Calculated properties

Q: What does transition-state theory on HSE06-D3(BJ)//r2SCAN+rVV10 give for H2 adsorbed on OH-terminated a-Al2O3 (7.2 groups/nm²) following O–H* + Ru(tmm)(CO)3(g) → O–Ru(CO)3(tmm·H)* (1.11 nm² periodic slab, gas held at 10 Pa) (remark: not checked against measurements; one patch of a glass that a learned potential made; the precursor's own reaction is doubtful; the slab has a lower form)?
A: The log10(θ) at adsorption-desorption equilibrium for the intact molecule, 250 °C, reactions ignored is -7.4.

Q: What does transition-state theory on r2SCAN+rVV10 give for Mo(CO)6 adsorbed on a full inhibitor layer of acetylacetone (enol) (bound by Hacac + NH2* → C5H7O2* + NH3; 3.4 per nm²) on amorphous Si3N4 with surface densities of 4.3 NH2 and 4.3 NH per nm² (1.16 nm² periodic slab, gas held at 10 Pa) (remark: not checked against measurements; one patch of a glass that a learned potential made; the slab has a lower form; with estimated vibrations)?
A: The log10(θ) at adsorption-desorption equilibrium for the intact molecule, 250 °C, reactions ignored is -8.4.

Q: What does transition-state theory on optB88-vdW//r2SCAN+rVV10 give for Si2Cl6 adsorbed on clean (110) facet of W (1.13 nm² periodic slab, gas held at 10 Pa) (remark: not checked against measurements; a lower, reacted state exists)?
A: The log10(θ) at adsorption-desorption equilibrium for the intact molecule, 250 °C, reactions ignored is -7.3.

Task: estimate the transition-state theory on optB88-vdW//r2SCAN+rVV10 result for HfCl4 adsorbed on a full inhibitor layer of CF3COOH (bound by CF3COOH + OH* → C2O2F3* + H2O; 3.4 per nm²) on amorphous SiO2 with 4.1×10¹⁴ OH/cm² (1.45 nm² periodic slab, gas held at 10 Pa) (remark: not checked against measurements; one patch of a glass that a learned potential made; the slab has a lower form; with estimated vibrations).
Answer: log10(θ) at adsorption-desorption equilibrium for the intact molecule, 250 °C, reactions ignored -6.6

Task: estimate the transition-state theory on r2SCAN+rVV10 result for tetraisopropoxohafnium adsorbed on a full inhibitor layer of butanethiol (bound by BuSH → C4H9S* + ½ H2; 5.7 per nm²) on clean (0001) facet of Ru (1.57 nm² periodic slab, gas held at 10 Pa) (remark: not checked against measurements; with estimated vibrations).
Answer: log10(θ) at adsorption-desorption equilibrium for the intact molecule, 250 °C, reactions ignored -8.7

Q: What does transition-state theory on rev-vdW-DF2//r2SCAN+rVV10 give for RuO4 adsorbed on a full inhibitor layer of trimethoxy(propyl)silane (bound by Si(nPr)(OMe)3 → SiC5H13O2* + CH3O*; 1.7 per nm²) on clean (100) surface of TiN (1.78 nm² periodic slab, gas held at 10 Pa) (remark: not checked against measurements; with estimated vibrations)?
A: The log10(θ) at adsorption-desorption equilibrium for the intact molecule, 250 °C, reactions ignored is 0.0.

Task: estimate the transition-state theory on optB88-vdW//r2SCAN+rVV10 result for butanoic acid adsorbed on amorphous HfO2 with 6.7×10¹⁴ OH/cm² (1.19 nm² periodic slab, gas held at 10 Pa) (remark: not checked against measurements; one patch of a glass that a learned potential made).
Answer: log10(θ) at adsorption-desorption equilibrium for the intact molecule, 250 °C, reactions ignored -0.2

Task: estimate the transition-state theory on optB88-vdW//r2SCAN+rVV10 result for tetrakis(tert-butoxo)hafnium adsorbed on clean (111) facet of Cu (1.48 nm² periodic slab, gas held at 10 Pa) (remark: not checked against measurements).
Answer: log10(θ) at adsorption-desorption equilibrium for the intact molecule, 250 °C, reactions ignored -5.6